First-principles data

- Ca2PdGe3 (space group P6/mmm): DFT (r2SCAN) bulk resistivity at room temperature 30.0 micro-ohm cm
- ThNiSi (space group I41md): PBEsol + spin-orbit coupling bulk resistivity at room temperature 93.0 micro-ohm cm
- PdPt2Zn3 (space group P4/mmm): PBEsol + spin-orbit coupling bulk resistivity at room temperature 3.9 micro-ohm cm
- Y3Ir2In3 (space group P-62m): PBEsol + spin-orbit coupling bulk resistivity at room temperature 66.0 micro-ohm cm
- BaPt5 (space group P6/mmm): DFT (r2SCAN) bulk resistivity at room temperature 21.0 micro-ohm cm
- Sc3Ni6Al2 (space group Im-3m): DFT (r2SCAN) bulk resistivity at room temperature 51.0 micro-ohm cm
- Pt2Sn3 (space group P63/mmc): PBEsol + spin-orbit coupling bulk resistivity at room temperature 18.0 micro-ohm cm
- AuCu3-type ScIn3 (space group Pm-3m): DFT (r2SCAN) bulk resistivity at room temperature 15.0 micro-ohm cm
- TaRu3 (space group I4/mmm): PBEsol + spin-orbit coupling bulk resistivity at room temperature 21.0 micro-ohm cm
- Tb2Ni2Al (space group Immm): DFT (r2SCAN) bulk resistivity at room temperature 30.0 micro-ohm cm
- Sc5Ge3S (space group P63/mcm): DFT (r2SCAN) bulk resistivity at room temperature 110.0 micro-ohm cm
- RhHf2N2 (space group I4/mmm): PBEsol + spin-orbit coupling bulk resistivity at room temperature 15.0 micro-ohm cm
- TmCuAs2 (space group P4/nmm): DFT (r2SCAN) bulk resistivity at room temperature 25.0 micro-ohm cm
- FeNi7 (space group Fm-3m): DFT (PBEsol) bulk resistivity at room temperature 2.0 micro-ohm cm
- Heusler Rh2CuSn (space group Fm-3m): PBEsol + spin-orbit coupling bulk resistivity at room temperature 5.1 micro-ohm cm
- DyPd2Si2 (space group I4/mmm): DFT (r2SCAN) bulk resistivity at room temperature 14.0 micro-ohm cm
- Cu2AlS3 (space group Imm2): DFT (r2SCAN) bulk resistivity at room temperature 39.0 micro-ohm cm
- CaGaSn (space group P63/mmc): PBEsol + spin-orbit coupling bulk resistivity at room temperature 42.0 micro-ohm cm
- delta′-Ti2N (space group I41/amd): DFT (r2SCAN) bulk resistivity at room temperature 38.0 micro-ohm cm
- Pt5AlP (space group P4/mmm): PBEsol + spin-orbit coupling bulk resistivity at room temperature 22.0 micro-ohm cm
- Zr5Ni4Al (space group P4/m): DFT (r2SCAN) bulk resistivity at room temperature 77.0 micro-ohm cm
- ScIr3B (space group Pm-3m): PBEsol + spin-orbit coupling bulk resistivity at room temperature 28.0 micro-ohm cm
- ordered Hf0.25Ti0.75N (space group Pm-3m): PBEsol + spin-orbit coupling bulk resistivity at room temperature 18.0 micro-ohm cm
- CuBe2 (space group Fd-3m): DFT (r2SCAN) bulk resistivity at room temperature 4.8 micro-ohm cm
- Sn5Te6 (space group R-3m): PBEsol + spin-orbit coupling bulk resistivity at room temperature 77.0 micro-ohm cm
- ZrFePd6 (space group P4/mmm): DFT (PBEsol) bulk resistivity at room temperature 11.0 micro-ohm cm
- Ti3S4 (space group P63/m): DFT (r2SCAN) bulk resistivity at room temperature 70.0 micro-ohm cm
- LaNiZnSn2 (space group P4/nmm): PBEsol + spin-orbit coupling bulk resistivity at room temperature 21.0 micro-ohm cm
- Y3Ni6Ga2 (space group Im-3m): DFT (r2SCAN) bulk resistivity at room temperature 99.0 micro-ohm cm
- Zr5Al3C (space group P63/mcm): DFT (r2SCAN) bulk resistivity at room temperature 100.0 micro-ohm cm
- Ba2Nb5O9 (space group P4/mmm): DFT (r2SCAN) bulk resistivity at room temperature 24.0 micro-ohm cm
- YSc4O (space group Cmcm): DFT (r2SCAN) bulk resistivity at room temperature 110.0 micro-ohm cm